Calculated properties

BaZr2O5 (Cmcm) by HSE06, on the structure from r2SCAN, of the electrons alone, at long wavelengths => HSE06 birefringence 0.035, HSE06 refractive index 1.964
monoclinic Ba2YF7 (C2/c, #15) by HSE06, on the structure from r2SCAN, of the electrons alone, at long wavelengths => HSE06 birefringence 0.011, HSE06 refractive index 1.564
CaF2 (Fm-3m) by HSE06, on the structure from r2SCAN, of the electrons alone, at long wavelengths => HSE06 birefringence 0.000, HSE06 refractive index 1.455 [lab value: refractive index 1.43 (mean index); CaF2 (Fm-3m): size of the birefringence 0.0025 (evaporated film, from columnar microstructure, optic axis normal to film)]
rhombohedral GdBiO3 (R-3, #148) by HSE06, on the structure from r2SCAN, of the electrons alone, at long wavelengths => HSE06 birefringence 0.072, HSE06 refractive index 2.171